First-principles data

We ran LAK on r²SCAN geometries on an O atom (bonded to 1 In, 2 Ga and 1 Zn at 1.83 to 2.46 Å) in amorphous InGaZnO4 of low density (5.53 g/cm³) (defect-free, quenched sample 6) (remark: such values missed their lab check; a learned potential made the glass) and found that its quadrupole coupling C_Q of ¹⁷O is 4.20 MHz.